DFT results

HISS gives the (11-20) surface of Sc3HfC2S2 (space group P3m1) (5.1 Å film) (remark: doubtful: it includes the strain energy of another functional's geometry) a surface energy per unit area of 2.20 J/m².
PBEsol predicts that the CsTlF2 (0 0 1) surface (space group #12) (5.4-Å-thick slab) has a surface energy per unit area of 0.15 J/m².
WC gives the ScBiSe3 (1 0 0) surface (space group #11) (13.0-Å-thick slab) (remark: doubtful: it includes the strain energy of another functional's geometry) a surface energy per unit area of 0.57 J/m².
PBEsol gives the Rh2Pd (1 0 0) surface (space group #139) (4.0-Å-thick slab) a surface energy per unit area of 2.51 J/m².
optB86b-vdW predicts that the Ir7Rh3 (1 1 0) surface (space group #12) (11.0-Å-thick slab) (remark: doubtful: it includes the strain energy of another functional's geometry) has a surface energy per unit area of 3.32 J/m².
HSE06 gives the VHfTaC3 (1 0 0) surface (space group #107) (6.3-Å-thick slab) (remark: doubtful: it includes the strain energy of another functional's geometry) a surface energy per unit area of 3.28 J/m².
HSE06 gives the Hf5Zn3 (1 1 0) surface (space group #123) (9.0-Å-thick slab) (remark: doubtful: it includes the strain energy of another functional's geometry) a surface energy per unit area of 2.03 J/m².
HSE06 predicts that the Sr4Pt2Au (10-11) surface (space group #166) (8.8-Å-thick slab) (remark: doubtful: it includes the strain energy of another functional's geometry) has a surface energy per unit area of 0.47 J/m².